Calculations on the Σ19 CSL symmetric tilt boundary on (116) with misorientation axis [1-10] in body-centred cubic Fe with DFT (r2SCAN) (remark: not checked against measurements) yield a bulk cleavage energy on the grain boundary planes of 5.03 J m⁻². Calculations on the (11-1)/(-1-15)[1-10] asymmetric tilt CSL boundary (Σ = 3) in B1-phase TiN with DFT (r2SCAN) (remark: not checked against measurements) yield a bulk cleavage energy on the grain boundary planes of 5.78 J m⁻². Calculations on the Σ59 (3 3 10)[1-10] symmetric tilt grain boundary in bcc Ta with DFT (r2SCAN) (remark: not checked against measurements) yield a bulk cleavage energy on the grain boundary planes of 5.83 J m⁻². Calculations on the (11-24) twinning boundary in the WC-type phase of WC with DFT (r2SCAN) (remark: not checked against measurements) yield a bulk cleavage energy on the grain boundary planes of 9.94 J m⁻². Calculations on the Σ5 (430)/(100)[001] asymmetric tilt grain boundary in bcc Nb with DFT (r2SCAN) (remark: not checked against measurements) yield a bulk cleavage energy on the grain boundary planes of 4.74 J m⁻². With DFT (r2SCAN), we obtain for (22-41)[1-100] STGB in hcp Hf (remark: not checked against measurements) a bulk cleavage energy on the grain boundary planes of 4.13 J m⁻². Calculations on a (32-53) twin boundary in hcp zirconium with DFT (r2SCAN) (remark: not checked against measurements) yield a bulk cleavage energy on the grain boundary planes of 3.67 J m⁻². With DFT (r2SCAN), we obtain for monoclinic HfO2 with a (-301) twin boundary (remark: not checked against measurements) a bulk cleavage energy on the grain boundary planes of 4.85 J m⁻². With DFT (r2SCAN), we obtain for the Σ17 (223)[1-10] symmetric tilt grain boundary in diamond-cubic Ge (remark: not checked against measurements) a bulk cleavage energy on the grain boundary planes of 2.34 J m⁻². With DFT (r2SCAN), we obtain for the Σ = 33 (441) symmetric tilt boundary about the [1-10] axis in fcc Ag (remark: not checked against measurements) a bulk cleavage energy on the grain boundary planes of 2.11 J m⁻². With DFT (r2SCAN), we obtain for the Σ33 (714)[11-2] symmetric tilt grain boundary in diamond-cubic Si (remark: not checked against measurements) a bulk cleavage energy on the grain boundary planes of 3.29 J m⁻². With DFT (r2SCAN), we obtain for the Σ11 (332)[1-10] symmetric tilt grain boundary in rock-salt TaC (remark: not checked against measurements) a bulk cleavage energy on the grain boundary planes of 7.66 J m⁻². With DFT (r2SCAN), we obtain for the twin boundary on the (314) plane of β-Sn (remark: not checked against measurements) a bulk cleavage energy on the grain boundary planes of 0.90 J m⁻². Calculations on the Σ3 [1-10] (110)/(114) asymmetrical tilt grain boundary in diamond-structure carbon with DFT (r2SCAN) (remark: not checked against measurements) yield a bulk cleavage energy on the grain boundary planes of 11.98 J m⁻². With DFT (r2SCAN), we obtain for the Σ5 (310)[001] symmetric tilt grain boundary in rutile TiO2 (remark: not checked against measurements) a bulk cleavage energy on the grain boundary planes of 2.58 J m⁻². Calculations on (20-25)[1-210] STGB in hcp Re with DFT (r2SCAN) (remark: not checked against measurements) yield a bulk cleavage energy on the grain boundary planes of 7.04 J m⁻². Calculations on the Σ75 (7-51)[11-2] symmetric tilt grain boundary in fcc Au with DFT (r2SCAN) (remark: not checked against measurements) yield a bulk cleavage energy on the grain boundary planes of 2.19 J m⁻². Calculations on the (50-52) twin interface in MoP (WC type) with DFT (r2SCAN) (remark: not checked against measurements) yield a bulk cleavage energy on the grain boundary planes of 4.53 J m⁻². With DFT (r2SCAN), we obtain for the Σ11 (113) twin boundary in B20 CoSi (remark: not checked against measurements) a bulk cleavage energy on the grain boundary planes of 4.57 J m⁻². Calculations on the (50-54) twin interface in TaN (WC type) with DFT (r2SCAN) (remark: not checked against measurements) yield a bulk cleavage energy on the grain boundary planes of 6.45 J m⁻².